* NaC2N3 [C2, No. 5]: r²SCAN net magnetization 0.00 Bohr magnetons per atom